hybrid DFT (HSE06) predicts that a Be atom occupying an Al lattice site in 3R-cuprous aluminate (1 in every 7 substituted) has a calculated largest spacing between adjacent energy levels near the Fermi level of 2.761 eV, a calculated highest occupied to lowest unoccupied eigenvalue gap of 0.000 eV, a total spin moment ms of the cell of 1 μB and a largest on-site spin moment of 0.180 μB.
hybrid DFT (HSE06) predicts that the (110) facet of Zr₂AuZn [P4/mmm] (8.7 Å thin film) has a calculated bandgap of 0.0 eV.
DFT (r2SCAN) gives the (11-20) facet of Pd₂CuIn [P3m1] (5.8 Å thin film) an average DOS within approximately ±0.2 eV of the Fermi level of 0.529 states/eV per atom.
DFT (r2SCAN) predicts that Ni substituting for Pd in Ca3PdAg2 [P4/mmm] (1 in 4) has a lattice parameter along the a axis of 3.617 Å, a c of 10.84 Å, an avg. dopant–NN distance (8 neighbors) of 3.039 Å and a change in average atomic volume of -0.609 %.
DFT (r2SCAN) gives the (100) surface of TiTa [Cmmm] (9.3 Å film) (remark: doubtful: the cells may differ in a second way, such as a distortion that only some of them made, so their differences needn't come from the stated change) a workfunction of 4.6 eV.
DFT-PBEsol gives a neutral missing Al atom in InAlAsSb [R3m] (28-atom supercell, elemental reference states) (remark: doubtful) an E_f of 2.7 eV.
DFT-PBEsol gives a thin film exposing the (100) face of BaCoNiP₂ (thickness ≈ 8 Å, Sr substituted for the outermost Ba) an average DOS within approximately ±0.2 eV of the Fermi level of 0.624 states/eV per atom.
HSE06+D3(BJ) gives a nanosheet of Ac₂SiBr₂ [P-3m1] (3-layer slab) a calculated bandgap of 0.9 eV.